DFT results

crystal	case	method	remark	E_B(Hf 4f7/2) (adsorbate-free surface E_vac = 0, calibrated to one experimental line) [eV]
HfO2(-111) (monoclinic, fluorinated, F coverage 18.3 nm⁻²)	Hf atom (bonded to 3 N and 5 C, and to F of the surface) of intact adsorbed HfCp(NMe2)3, θ = 0.76 nm⁻²	HSE06 ΔSCF on r2SCAN+rVV10 geometries	its lab check passed, but had no case like this; the surface is metastable, as it has a lower form; its calibration, in a metal, may not carry over; a bond of the surface opens; less sure for a transition metal in a compound	22.55